Crystal & Method & Tuned share of exact exchange at short range [%] & Spread of the Wannier function that it's tuned on [Å²] \\
\hline
CuAu-ordered CuAlSe$_2$ & an optimally tuned hybrid (PBE-based) & 26.3 & 3.11 \\
zinc-blende ZnS & an optimally tuned hybrid (PBE-based) & 31.5 & 2.05 \\